Nb2AlC in R3m; DFT (r2SCAN); ΔEf: -0.62 eV/atom
NaYSSe in R3m; DFT-PBEsol; G_VRH: 28.97 GPa; E_VRH: 71.51 GPa; c11: 100.9 GPa; c12: 26.83 GPa; c13: 23.95 GPa
NiPt2Te6 in R-3; DFT-PBEsol; longitudinal wave velocity of the polycrystalline aggregate: 3.434 km s⁻¹; polycrystalline transverse sound velocity: 1.921 km s⁻¹; Debye temperature from elastic wave velocities: 222.4 K
Au2SnGeTe4 in Fmm2; DFT (r2SCAN) (remark: without LO-TO splitting); highest optical phonon frequency at Γ: 216 1/cm
InBNP in R3m, at 5 GPa; DFT (r2SCAN); V/N: 13.4 A^3/atom
B4AsBi3 in I-42m; DFT (r2SCAN); ΔEf: 0.59 eV/atom
Pd2CuSn in I4/mmm, biaxially strained by -4.5% in the (010) plane, cell otherwise fixed; hybrid DFT (HSE06); calculated band-gap energy: 0.00 eV
Ba2SnF6 in Immm; DFT-PBEsol; directionally averaged hole effective mass (harmonic mean): 2.625 mₑ; G_VRH: 23.29 GPa; E_VRH: 62.60 GPa; Poisson's ratio from the Hill-averaged bulk and shear moduli: 0.344; longitudinal wave velocity of the polycrystalline aggregate: 4.362 km s⁻¹
Mg2OsRuO8 in P2; optB86b-vdW; magnetic moment: 0.14 μ_B/atom
scandium(III) selenide in R-3m; optPBE-vdW; directionally averaged hole effective mass (harmonic mean): 0.760 mₑ; G_VRH: 18.14 GPa; E_VRH: 45.55 GPa; c11: 94.06 GPa; c12: 23.73 GPa
VSi in P2_13; PBEsol+DMFT; largest long-lived d-shell local moment in the paramagnetic state: 0.174 μB; largest instantaneous d-shell magnetic moment: 1.870 μB; mass enhancement factor: 1.251
YTlSSe in P-6m2, -3.6% uniaxial strain along [0001]; DFT (r2SCAN) (remark: without LO-TO splitting); highest optical phonon frequency at Γ: 282 1/cm
SrLu2S2H4 in I4/mmm, +0.5% uniaxial strain along [100]; DFT (r2SCAN) (remark: without LO-TO splitting); highest optical phonon frequency at Γ: 1133 1/cm
CaMgBi in I4/mmm; DFT (r2SCAN) (remark: without LO-TO splitting); highest optical phonon frequency at Γ: 236 1/cm
barium orthostannate in Pbam; DFT-PBEsol; static εr: 15.8
tungsten diboride in R-3m; DFT (r2SCAN); density of states N(E) averaged over approximately EF ± 0.2 eV: 0.118 states/eV per atom; G_VRH: 253.0 GPa; E_VRH: 601.7 GPa; c11: 572.8 GPa; c12: 181.2 GPa; c13: 125.1 GPa